First-principles data

Nd2Ir3Pt (R-3m) | DFT-r2SCAN | density of states within about 0.4 eV of the Fermi level 1.379 states/eV per atom | spin polarisation near the Fermi level 63.86 % | largest spin moment on one atom 3.349 μB | energy of mixing from NdPt2 and NdIr2 in the Fd-3m structure -1.309 meV/atom
CrHfAs2 (P-3m1, no. 164), +1% (0001) biaxial strain | SCAN | density of states within about 0.4 eV of the Fermi level 0.427 states/eV per atom | largest spin moment on one atom 3.254 μB
Pt2FePd5 (I4/mmm) | DFT-HSE06 | density of states within about 0.4 eV of the Fermi level 0.540 states/eV per atom | spin polarisation near the Fermi level -49.69 % | highest zone-centre vibration of the computed cell 234.3 cm⁻¹ | largest spin moment on one atom 3.825 μB
Bi4PdRh (P2/m, no. 10) | DFT-PBEsol | density of states within about 0.4 eV of the Fermi level 0.309 states/eV per atom | highest zone-centre vibration of the computed cell 124.2 cm⁻¹
In4Ni4Bi3Sb (P-43m, no. 215) | DFT-HSE06 | density of states within about 0.4 eV of the Fermi level 0.361 states/eV per atom | highest zone-centre vibration of the computed cell 169.8 cm⁻¹ | energy of mixing from InNiSb and InNiBi in the F-43m structure 0.839 meV/atom
Ta4NbV2 (Cmmm) | DFT-HSE06 (remark: doubtful: the k-mesh, or the interpolation on it, may be too coarse) | density of states within about 0.4 eV of the Fermi level 0.629 states/eV per atom
Zr8Ni3Ge (P422, no. 89) | DFT (LDA) | density of states within about 0.4 eV of the Fermi level 1.267 states/eV per atom
Ga2AlBi3 (Pmm2), on the lattice of Ga2AlSb3 | WC | density of states within about 0.4 eV of the Fermi level 0.068 states/eV per atom